According to r²SCAN+rVV10, magnesium fluoride (Pnma) has a Wulff-averaged surface energy of 0.81 J m⁻², a proportion of the equilibrium particle surface occupied by the dominant facet type of 29 %, a flatness of the equilibrium crystal habit of 1.15, an elongation of the crystal's equilibrium form of 1.14, an ECS sphericity of 0.94 and a nanoparticle formation energy (size 5 nm) of -3.735 eV atom⁻¹.
At the HSE06 hybrid DFT level, chalcopyrite BeSiP2 shows an E_f of -0.46 eV atom⁻¹.